1. hydrogen interstitial close to the amorphous Hf0.5Zr0.5O2/amorphous SiO2 interface, 0.1 Å inside a-Hf0.5Zr0.5O2 from interface 1, coordinated by 1 O (q = +1) or 1 Hf (q = -1), E_F = E_V of a-Hf0.5Zr0.5O2, H2 molecule reference: HISS (remark: one site in one model; includes a wider rearrangement of the stack; not converged with the cell's size; not checked against measurements) formation energy for a defect charge of -1 4.72 eV
2. AlCl3F adsorbate on the Al/Rh-terminated RhAl(110) facet: RPBE//rev-vdW-DF2 (remark: the same calculation in rev-vdW-DF2 missed its lab check; some starts fell apart, so it may be short-lived) E_f (vs. Al(s), HCl(g), HF(g), H2(g)) -4.87 eV
3. star-C4 adsorbed on Si-terminated NiSi2(111), star-C4: three bare carbon atoms around a fourth: optB88-vdW//rev-vdW-DF2 (remark: the same calculation in rev-vdW-DF2 missed its lab check; the surface itself rearranges) formation energy relative to CH4(g) and H2(g) 10.26 eV
4. adsorbed Rh(C2H4) on Rh(111): rev-vdW-DF2 (remark: this method missed its lab check) E_form (ref. Rh(s), CH4(g), H2(g)) 2.29 eV
5. NH2NH adsorbed on Ru(0001) precovered with 11.8 O per nm², 1.02 nm² cell: r2SCAN+rVV10//rev-vdW-DF2 (remark: the same calculation in rev-vdW-DF2 missed its lab check on clean surfaces) formation energy relative to NH3(g) and H2(g) 0.58 eV, ΔΔE_ads vs. clean surface (positive = weaker binding) 0.53 eV
6. Cl occupying the oxygen site in amorphous 1:3:6 In-Ga-Zn oxide, O site with Zn nearest neighbors at 1.93, 1.98, 2.00 and 2.11 Å before doping, E_C − E_F = 0, energies referred to ½Cl2 and ½O2: HSE06 (relaxed in HSE06) (remark: a learned potential made the glass; not checked against measurements; one site in one model) energy of formation for charge state +1 1.30 eV, energy of formation for charge state -1 3.17 eV
7. adsorbed CHCC on Ir(211): RPBE//rev-vdW-DF2 (remark: the same calculation in rev-vdW-DF2 missed its lab check) formation energy relative to CH4(g) and H2(g) 4.45 eV
8. CH3CH2CH2CH adsorbed on Si-terminated CoSi2(111): RPBE//rev-vdW-DF2 (remark: the same calculation in rev-vdW-DF2 missed its lab check) formation energy relative to CH4(g) and H2(g) 3.66 eV
9. an interstitial N2 molecule in amorphous In-Ga-Zn oxide (In:Ga:Zn = 2:1:2), at a site beside a void where it rests at charge 0 as an N2 molecule, with N bonded to Zn at 2.34 Å, and N bonded to no metal, Fermi level at the conduction band minimum, against N2 gas: HSE06 (relaxed in HSE06) (remark: a learned potential made the glass; not checked against measurements; without dispersion; one site in one model) energy of formation for charge state 0 1.68 eV
10. CH3CCHCCH adsorbate on the Al/Co-terminated CoAl(110) facet: r2SCAN+rVV10//rev-vdW-DF2 (remark: the same calculation in rev-vdW-DF2 missed its lab check; the slab's lower magnetic state isn't used) formation energy relative to CH4(g) and H2(g) 4.89 eV
11. an O vacancy in amorphous In-Ga-Zn oxide (In:Ga:Zn = 1:3:2), mean over 3 sites with 2 In + 1 Ga around the O site, Fermi level at the conduction band minimum, against ½O2: HSE06 hybrid DFT (remark: a learned potential made the glass; not checked against measurements) energy of formation for charge state 0 3.37 eV
12. SiH adsorbed on Si-terminated MnP-type RhSi(011) (axes b < a < c): RPBE//rev-vdW-DF2 (remark: the same calculation in rev-vdW-DF2 missed its lab check) formation energy relative to SiH4(g) and H2(g) -0.37 eV
13. near-interfacial oxygen vacancy in the Al2O3/GaN(0001) system, 3.2 Å deep in a-Al2O3 on N-face GaN (000-1), interface 2, 3 Al neighbours, Fermi level at the GaN valence-band maximum, chemical potential from the O2 molecule: r2SCAN meta-GGA (remark: one site in one model; not checked against measurements) formation energy for a defect charge of +1 4.17 eV, formation energy for a defect charge of 0 6.78 eV
14. adsorbed CNCNC on Ni(111): optB88-vdW//rev-vdW-DF2 (remark: the same calculation in rev-vdW-DF2 missed its lab check) E_f [CH4(g)/NH3(g)/H2(g) reference] 6.77 eV
15. CH3C(CH3)CH3 adsorbate on the Hf/N-terminated HfN(100) facet: RPBE//rev-vdW-DF2 (remark: the same calculation in rev-vdW-DF2 missed its lab check; the program warned about an electronic state) formation energy relative to CH4(g) and H2(g) 3.04 eV
16. substitutional N on the O site in amorphous In-Zn-O (In:Zn = 1:3), site: O, original neighbors: Zn 1.95 Å, Zn 1.98 Å, Zn 2.01 Å, In 2.22 Å, Fermi level: CBM, reference states: ½N2 and ½O2: HSE06 hybrid DFT (remark: a learned potential made the glass; not checked against measurements, and a related check on crystals missed; a single hole may be bound too weakly; one site in one model) energy of formation for charge state 0 4.78 eV
17. interstitial O in amorphous InGaZnO4 (cooling rate of 270 × 10¹² K/s), at a site where it rests at charge 0 as a peroxide ion, with O bonded to Zn at 2.02 Å, Ga at 2.06 Å, and O bonded to Ga at 1.98 Å, Zn at 2.03 Å, Fermi level at the conduction band minimum, against ½O2: HISS (remark: a learned potential made the glass; not checked against measurements, and a related check on crystals missed; one site in one model; includes a lasting rearrangement of the glass) energy of formation for charge state 0 0.54 eV, energy of formation for charge state -2 -2.76 eV
18. F interstitial in amorphous In-Ga-Zn-O (In:Ga:Zn = 4:1:1), site of a threefold-coordinated fluoride anion at charge -1, F–In distances of 2.16, 2.26 and 2.38 Å, Fermi energy at the conduction band edge, with respect to ½F2: r2SCAN meta-GGA (remark: a learned potential made the glass; not checked against measurements; one site in one model) energy of formation for charge state -1 -2.84 eV
19. adsorbed SiHBr on Mo(110): RPBE//rev-vdW-DF2 (remark: the same calculation in rev-vdW-DF2 missed its lab check; some starts fell apart, so it may be short-lived) E_f [SiH4(g)/HBr(g)/H2(g) reference] -2.20 eV
20. N occupying the oxygen site in amorphous 1:4:1 In-Ga-Zn oxide, O site originally coordinated by two Ga (1.83, 1.87 Å) and one In (2.25 Å), Fermi level at the CBM, referenced to ½N2 and ½O2: DD-PBE0 (remark: a learned potential made the glass; not checked against measurements, and a related check on crystals missed; one site in one model) energy of formation for charge state +1 6.78 eV, energy of formation for charge state -1 3.32 eV
21. RuO(OH) adsorbed on CsCl-type RuSi(110) with Ru/Si termination: optB88-vdW//rev-vdW-DF2 (remark: the same calculation in rev-vdW-DF2 missed its lab check) E_form (ref. Ru(s), H2O(g), H2(g)) 0.98 eV
22. O_i near the SiO2/Si3N4 interface, 5.5 Å into the amorphous SiO2 from interface 1, bonded to 2 Si at charge 0, bonded to 2 Si at charge -2, Fermi level at the VBM of amorphous Si3N4, against O2 molecules: HISS (remark: one site in one model; not checked against measurements) formation energy for a defect charge of -1 3.09 eV
23. Ti (space group P6_3/mmc, no. 194), neutral lattice vacancy: RPBE on r2SCAN geometries (remark: not checked against measurements) formation energy 2.08 eV
24. Cl occupying the oxygen site in amorphous 1:1:2 In-Ga-Zn oxide, O site with d(O–Zn) = 1.97 Å and d(O–In) = 2.12, 2.17, 2.30 Å in the defect-free cell, ε_F at CBM, μ = ½E(Cl2) and ½E(O2): HSE06 (relaxed in HSE06) (remark: a learned potential made the glass; not checked against measurements; one site in one model; includes a lasting rearrangement of the glass) energy of formation for charge state +1 2.10 eV